[a mean-field microkinetic model on rev-vdW-DF2 (worse than guessing on published processes)] thermal ALD of ScSi on Sc/Si-terminated ScSi(010) (axes c < a < b) from Sc(N(CH3)2)3, then Si3H8, doses: 10 Pa for 2 s then 100 Pa for 10 s, with 5 s purges (remark: this model missed its lab check; the model has no silicide that is richer in Si; growth from the precursor alone may be false; the model has no sink for the precursor's carbon, so any that stays limits growth; saturation is unsure, as dense layers rebuild the surface; no growth of ScSi, with solid C favoured; that may be false, as this functional puts deposition too far uphill): net Sc growth per cycle at 200 °C = 0.00 atoms/nm², net Sc growth per cycle at 300 °C = 0.00 atoms/nm²